Formula; Symmetry; System; Functional; Result; experimental value
Ag5Cu3; P4/mmm; +1.5% [110] uniaxial strain, lateral dimensions fixed; HSE; theoretical E_gap 0.00 eV; -
CrB-type NiZr; -; -; GGA-PBEsol; "transverse elastic wave velocity in the polycrystal 2.142 km s⁻¹; elastic Debye temperature θD 285.2 K"; Debye temperature 270 K (CrB type)